* monoclinic Ag5F8Sc [C2]: DFT (r2SCAN) strongest infrared line wavenumber 434 cm-1, intensity of the strongest IR band 662 km/mol, combined IR intensity of all vibrational modes 3508 km/mol, max. polar LO freq. 508 cm-1
* wurtzite BrLi [P63mc]: DFT (r2SCAN) strongest infrared line wavenumber 290 cm-1, intensity of the strongest IR band 318 km/mol, combined IR intensity of all vibrational modes 484 km/mol, max. polar LO freq. 381 cm-1 [measured: BrLi (NaCl type, Fm-3m): zone-centre LO phonon = 325 cm⁻¹ (infrared reflectivity oscillator fit)]
* C8H6O5Zn [C2/c]: r²SCAN+rVV10 and r²SCAN strongest infrared line wavenumber 3294 cm-1, intensity of the strongest IR band 2226 km/mol, combined IR intensity of all vibrational modes 10972 km/mol, max. polar LO freq. 3360 cm-1
* rhombohedral AgAlS2 [R3m]: DFT (r2SCAN) strongest infrared line wavenumber 319 cm-1, intensity of the strongest IR band 1299 km/mol, combined IR intensity of all vibrational modes 1967 km/mol, max. polar LO freq. 484 cm-1
* pseudocubic CdIn2Se4: r²SCAN+rVV10 and r²SCAN strongest infrared line wavenumber 183 cm-1, intensity of the strongest IR band 534 km/mol, combined IR intensity of all vibrational modes 1171 km/mol, max. polar LO freq. 237 cm-1
* monoclinic AsCaO5Sc [C2/c]: DFT (r2SCAN) strongest infrared line wavenumber 521 cm-1, intensity of the strongest IR band 1481 km/mol, combined IR intensity of all vibrational modes 6487 km/mol, max. polar LO freq. 889 cm-1
* FeLiO6Si2 pyroxene [C2/c]: r²SCAN+U and HSE06 strongest infrared line wavenumber 869 cm-1, intensity of the strongest IR band 1624 km/mol, combined IR intensity of all vibrational modes 8688 km/mol, max. polar LO freq. 1179 cm-1
* trigonal Ga2Mg2SSe4 [P-3m1]: r²SCAN+rVV10 and r²SCAN strongest infrared line wavenumber 234 cm-1, intensity of the strongest IR band 1330 km/mol, combined IR intensity of all vibrational modes 2869 km/mol, max. polar LO freq. 354 cm-1
* tetragonal HfNbO4 [I41md]: PBEsol+U strongest infrared line wavenumber 464 cm-1, intensity of the strongest IR band 2394 km/mol, combined IR intensity of all vibrational modes 8773 km/mol, max. polar LO freq. 756 cm-1
* monoclinic Na3Cu(NO3)(P2O7)·3H2O [P21/m]: r²SCAN and HSE06 strongest infrared line wavenumber 3405 cm-1, intensity of the strongest IR band 2635 km/mol, combined IR intensity of all vibrational modes 16712 km/mol, max. polar LO freq. 3736 cm-1
* ZnFeSnO4 [Imma]: r²SCAN+U and HSE06 strongest infrared line wavenumber 390 cm-1, intensity of the strongest IR band 1431 km/mol, combined IR intensity of all vibrational modes 4002 km/mol, max. polar LO freq. 662 cm-1
* rhombohedral C2CaNiO6 [R-3]: r²SCAN+U and HSE06 strongest infrared line wavenumber 1411 cm-1, intensity of the strongest IR band 6141 km/mol, combined IR intensity of all vibrational modes 7778 km/mol, max. polar LO freq. 1574 cm-1
* orthorhombic BaF4OV [Fdd2]: r²SCAN+U and HSE06 strongest infrared line wavenumber 524 cm-1, intensity of the strongest IR band 367 km/mol, combined IR intensity of all vibrational modes 2286 km/mol, max. polar LO freq. 1035 cm-1
* tetragonal BeO2Zn [I-42d]: DFT (r2SCAN) strongest infrared line wavenumber 710 cm-1, intensity of the strongest IR band 1200 km/mol, combined IR intensity of all vibrational modes 2752 km/mol, max. polar LO freq. 903 cm-1
* orthorhombic CaNiO4Pt [Imma]: r²SCAN+U and HSE06 strongest infrared line wavenumber 506 cm-1, intensity of the strongest IR band 872 km/mol, combined IR intensity of all vibrational modes 3536 km/mol, max. polar LO freq. 688 cm-1
* tetragonal MnNdOP [P4/nmm]: r²SCAN and HSE06 strongest infrared line wavenumber 360 cm-1, intensity of the strongest IR band 1203 km/mol, combined IR intensity of all vibrational modes 2821 km/mol, max. polar LO freq. 556 cm-1
* PbTiO3 [P2/c]: DFT (r2SCAN) strongest infrared line wavenumber 660 cm-1, intensity of the strongest IR band 2373 km/mol, combined IR intensity of all vibrational modes 6884 km/mol, max. polar LO freq. 915 cm-1
* rhombohedral FeLa2LiO6 [R-3]: r²SCAN+U and HSE06 strongest infrared line wavenumber 379 cm-1, intensity of the strongest IR band 2374 km/mol, combined IR intensity of all vibrational modes 9267 km/mol, max. polar LO freq. 691 cm-1
* monoclinic Cu2SSe3SiZn [Cm]: DFT (r2SCAN) strongest infrared line wavenumber 454 cm-1, intensity of the strongest IR band 468 km/mol, combined IR intensity of all vibrational modes 1732 km/mol, max. polar LO freq. 475 cm-1
* rhombohedral AgAsF6 [R-3]: DFT (r2SCAN) strongest infrared line wavenumber 658 cm-1, intensity of the strongest IR band 685 km/mol, combined IR intensity of all vibrational modes 1584 km/mol, max. polar LO freq. 728 cm-1
* monoclinic CaCrCuS3 [P21/m]: r²SCAN and HSE06 strongest infrared line wavenumber 281 cm-1, intensity of the strongest IR band 524 km/mol, combined IR intensity of all vibrational modes 2329 km/mol, max. polar LO freq. 351 cm-1
* Ba3SeF3 [R-3]: r²SCAN+rVV10 and r²SCAN strongest infrared line wavenumber 166 cm-1, intensity of the strongest IR band 856 km/mol, combined IR intensity of all vibrational modes 1963 km/mol, max. polar LO freq. 300 cm-1
* Ba3La2(CO3)5F2 [C2/m]: DFT (r2SCAN) strongest infrared line wavenumber 1429 cm-1, intensity of the strongest IR band 5914 km/mol, combined IR intensity of all vibrational modes 19468 km/mol, max. polar LO freq. 1551 cm-1
* tetragonal Ag2O12P4Sr [P4/nbm]: DFT (r2SCAN) strongest infrared line wavenumber 965 cm-1, intensity of the strongest IR band 4452 km/mol, combined IR intensity of all vibrational modes 12598 km/mol, max. polar LO freq. 1331 cm-1
* triclinic Ga2MgSe2Te2 [P1]: r²SCAN+rVV10 and r²SCAN strongest infrared line wavenumber 249 cm-1, intensity of the strongest IR band 296 km/mol, combined IR intensity of all vibrational modes 1546 km/mol, max. polar LO freq. 303 cm-1
* Sr2GaAlS5 [Cmc21]: DFT (r2SCAN) strongest infrared line wavenumber 223 cm-1, intensity of the strongest IR band 751 km/mol, combined IR intensity of all vibrational modes 3857 km/mol, max. polar LO freq. 449 cm-1
* pyrite-type MgTe2: r²SCAN+rVV10 and r²SCAN strongest infrared line wavenumber 210 cm-1, intensity of the strongest IR band 483 km/mol, combined IR intensity of all vibrational modes 857 km/mol, max. polar LO freq. 255 cm-1
* α-ClCs: r²SCAN+rVV10 and r²SCAN strongest infrared line wavenumber 107 cm-1, intensity of the strongest IR band 181 km/mol, combined IR intensity of all vibrational modes 181 km/mol, max. polar LO freq. 166 cm-1 [measured: zone-centre LO phonon = 165 cm⁻¹ (ClCs type, infrared reflectivity oscillator fit)]
* rhombohedral Gd2(C3H2O6)3·6H2O [R32]: r²SCAN+rVV10 and HSE06 strongest infrared line wavenumber 2954 cm-1, intensity of the strongest IR band 8182 km/mol, combined IR intensity of all vibrational modes 63044 km/mol, max. polar LO freq. 3608 cm-1
* monoclinic C2O4Sn [C2/c]: r²SCAN+rVV10 and r²SCAN strongest infrared line wavenumber 1612 cm-1, intensity of the strongest IR band 1712 km/mol, combined IR intensity of all vibrational modes 4617 km/mol, max. polar LO freq. 1720 cm-1
* La2SiO5 [C2/c]: DFT (r2SCAN) strongest infrared line wavenumber 923 cm-1, intensity of the strongest IR band 540 km/mol, combined IR intensity of all vibrational modes 6912 km/mol, max. polar LO freq. 1000 cm-1
* CuAu-ordered AlGaN2: DFT (r2SCAN) strongest infrared line wavenumber 583 cm-1, intensity of the strongest IR band 1530 km/mol, combined IR intensity of all vibrational modes 3811 km/mol, max. polar LO freq. 835 cm-1